Computed values

a single W adatom on Mo(110) with Co in a quarter of its top layer was studied in transition-state theory on RPBE with PBEsol's prefactor (remark: not checked against measurements; the added element's arrangement is assumed), where its hopping rate per path in the easiest direction at 25 °C equals 9.6e-08 s⁻¹, its hopping rate per path in the easiest direction at 100 °C equals 0.00076 s⁻¹, its hopping rate per path in the easiest direction at 250 °C equals 21 s⁻¹ and its hopping rate per path in the easiest direction at 400 °C equals 6200 s⁻¹.
the Mo monomer on Cu(100) with a quarter of the first-layer atoms replaced by Ge was studied in transition-state theory on PBEsol with r²SCAN+rVV10's prefactor (remark: not checked against measurements; the adatom is metastable, as it's lower once it enters or rearranges the surface; the added element's arrangement is assumed), where its hopping rate per path in the easiest direction at 25 °C equals 72 s⁻¹, its hopping rate per path in the easiest direction at 100 °C equals 9900 s⁻¹, its hopping rate per path in the easiest direction at 250 °C equals 2.7e+06 s⁻¹ and its hopping rate per path in the easiest direction at 400 °C equals 6.1e+07 s⁻¹.
Within transition-state theory on r²SCAN+rVV10 with PBEsol's prefactor, the Mo monomer on Ru(0001) with a quarter of the first-layer atoms replaced by In (remark: not checked against measurements; the slab's magnetism may be an artefact; the added element's arrangement is assumed) is found to have a hopping rate per path in the easiest direction at 25 °C of 5.1e-21 s⁻¹, a hopping rate per path in the easiest direction at 100 °C of 2e-14 s⁻¹, a hopping rate per path in the easiest direction at 250 °C of 6.9e-07 s⁻¹ and a hopping rate per path in the easiest direction at 400 °C of 0.010 s⁻¹.
the Cu monomer on Ta(110) with a quarter of the first-layer atoms replaced by Al was studied in transition-state theory on r²SCAN+rVV10 (remark: not checked against measurements; the added element's arrangement is assumed), where its hopping rate per path in the easiest direction at 25 °C equals 1700 s⁻¹, its hopping rate per path in the easiest direction at 100 °C equals 110000 s⁻¹, its hopping rate per path in the easiest direction at 250 °C equals 1.3e+07 s⁻¹ and its hopping rate per path in the easiest direction at 400 °C equals 1.8e+08 s⁻¹.
a single Cu adatom on fcc Co(111) was studied in transition-state theory on RPBE (remark: the same calculation in r2SCAN+rVV10 missed its lab check on barriers; only a scale, as the barrier is under 3 kT), where its hopping rate per path in the easiest direction at 25 °C equals 1.4e+11 s⁻¹, its hopping rate per path in the easiest direction at 100 °C equals 2.4e+11 s⁻¹, its hopping rate per path in the easiest direction at 250 °C equals 4.1e+11 s⁻¹ and its hopping rate per path in the easiest direction at 400 °C equals 5.6e+11 s⁻¹.
Within transition-state theory on r²SCAN+rVV10 with PBEsol's prefactor, an W adatom on W(211) (remark: this method missed its lab check on barriers; the program warned about an electronic state; the slab's magnetism may be an artefact) is found to have a hopping rate per path in the easiest direction at 25 °C of 0.010 s⁻¹, a hopping rate per path in the easiest direction at 100 °C of 7.7 s⁻¹, a hopping rate per path in the easiest direction at 250 °C of 15000 s⁻¹ and a hopping rate per path in the easiest direction at 400 °C of 960000 s⁻¹.